{"compound": "Al2BP2As", "space_group": "I-4m2", "system": "-2.4% biaxial strain in the (001) plane", "method": "PET-OMat-S (machine-learned potential)", "average volume per atom [Å^3/atom]": 17.8}